Crystal  Space group  System  Functional  Remark  Result
PbB2HfO6  R-3  -  LDA  doubtful: it includes the strain energy of another functional's geometry  ΔEf -2.8 eV per atom
Mg2Y6N  Fm-3m, no. 225  -  TASK  -  electronic DOS in a window of about ±0.2 eV centered on the Fermi energy 0.544 states/eV per atom
MnSn2  I4/mcm, no. 140  +1.6% strain applied along the [001] axis  PBEsol  -  average lateral strain -0.335 %
Mg2Be2ZnTe5  R3m, no. 160  under 1 GPa  HSE06  -  electronic DOS in a window of about ±0.2 eV centered on the Fermi energy 0.143 states/eV per atom
Ba6Bi3N2  I4/mmm, no. 139  -  HSE06  doubtful: it relaxed to a cell whose proportions differ from the given one's by over 8%  electronic DOS in a window of about ±0.4 eV centered on the Fermi energy 0.600 states/eV per atom
Cs2Rb2Mg4Sb3As  I4mm, no. 107  -  r2SCAN  -  average electron effective mass 0.32 m0
LiVIrAl  F-43m, no. 216  -  r2SCAN  -  ΔEf -0.7 eV per atom
GaAl2P2As  P3m1  -  r2SCAN  -  average electron effective mass 0.40 m0
Ti6In2N  P-3m1, no. 164  under 4.5 GPa  HSE06  -  electronic DOS in a window of about ±0.2 eV centered on the Fermi energy 0.799 states/eV per atom
Zr3Ir2RhIn3  P-62m  -  WC  -  electronic DOS in a window of about ±0.2 eV centered on the Fermi energy 0.568 states/eV per atom
La2Cu2Se5  P4_2/m, no. 84  -  BEEF-vdW  -  electronic DOS in a window of about ±0.4 eV centered on the Fermi energy 0.334 states/eV per atom
Tl2LiCrH6  P-3m1  -  MS2  -  directionally averaged hole effective mass (harmonic mean) 0.432 m0; largest local magnetic moment (spin contribution) 2.579 μB
C14H14N4O4  P-1, no. 2  biaxially strained by +3% in the (100) plane  GAM  doubtful  average electron effective mass 6.56 m0
Zn6SSe4Te  P3m1  -  Stillinger-Weber (force field)  -  V/N 23 Å³/atom
Ca5Au4Mg  P4/mmm, no. 123  -  WC  -  electronic DOS in a window of about ±0.2 eV centered on the Fermi energy 0.685 states/eV per atom
MgVBr6  R-3, no. 148  biaxially strained by +3% in the (0001) plane  r2SCAN  -  magnetic moment 0.1 Bohr magnetons per atom